r²SCAN with HSE06 band edges predicts that the point defect $\mathrm{N_{O}}$ in β-BaHf(PO$_4$)$_2$ (most favourable growth environment for this defect, position 6i, (x, y, z) = (0.18, 0.82, 0.33)) (remark: The perfect crystal gains by a distortion that a defect or a carrier set off in another calculation, so it is probably unstable at 0 K, and these numbers are for the undistorted form) has a formation energy with the Fermi level at midgap of 1.80 eV.

r²SCAN+U+rVV10 predicts that the hexagonal Rb$_3$V$_2$Br$_9$(10$\bar{1}$1) surface (P6$_3$/mmc) (terminated by Br over Rb, from the bulk band edges) has an E$_{vac}$ − E$_{VBM}$ of 5.81 eV.